1. ZnCsAs [P63/mmc]: HSEsol calculated band gap 1.02 eV